Calculated properties

When the (001) surface of GeSi2 (C2/c) (6.5 Å film, hydrogen-capped) is calculated with BLYP (remark: doubtful: it includes the strain energy of another functional's geometry), the surface formation energy with respect to the bulk and H2 molecules is 0.048 J/m².

When 3C-SiC(110) (6.2 Å slab, dangling bonds saturated with H) is calculated with GGA-PBE, the surface formation energy with respect to the bulk and H2 molecules is -0.114 J/m².

When zinc blende Si0.5Ge0.5(110) (F-43m) (15.7 Å slab, dangling bonds saturated with H) is calculated with GGA-PBEsol, the surface formation energy with respect to the bulk and H2 molecules is 0.245 J/m².

We ran GGA-PBEsol on ordered Sn0.5Ge0.5(10-10) (P63mc) (3.7 Å slab, dangling bonds saturated with H) and found that its surface formation energy with respect to the bulk and H2 molecules is 0.332 J/m².

We ran RPBE on C(110) (Fd-3m) (6.3 Å slab, dangling bonds saturated with H) and found that its surface formation energy with respect to the bulk and H2 molecules is -0.730 J/m².

We ran RPBE on BC8 Si(110) (9.4 Å slab, dangling bonds saturated with H) (remark: doubtful: it includes the strain energy of another functional's geometry) and found that its surface formation energy with respect to the bulk and H2 molecules is 0.141 J/m².

When the (11-20) surface of SnSi3 (P3m1) (6.0 Å film, hydrogen-capped) is calculated with r²SCAN, the surface formation energy with respect to the bulk and H2 molecules is 0.128 J/m².

We ran GGA-PBEsol on the (111) surface of diamond-cubic Ge (Fd-3m) (16.4 Å film, hydrogen-capped) and found that its surface formation energy with respect to the bulk and H2 molecules is 0.315 J/m².

When alpha-Sn(111) (Fd-3m) (11.5 Å slab, dangling bonds saturated with H) is calculated with GGA-PBE, the surface formation energy with respect to the bulk and H2 molecules is 0.388 J/m².

We ran r²SCAN on SnSi2(100) (Imma) (4.0 Å slab, dangling bonds saturated with H) and found that its surface formation energy with respect to the bulk and H2 molecules is 0.183 J/m².

When ordered Si0.5Sn0.5(100) (Imm2) (4.2 Å slab, dangling bonds saturated with H) is calculated with PET-OMat-S (machine-learned potential), the surface formation energy with respect to the bulk and H2 molecules is 0.170 J/m².

We ran GGA-PBE on ordered Ge0.25Si0.75(100) (Pmn21) (11.6 Å slab, dangling bonds saturated with H) (remark: doubtful: it includes the strain energy of another functional's geometry) and found that its surface formation energy with respect to the bulk and H2 molecules is 0.173 J/m².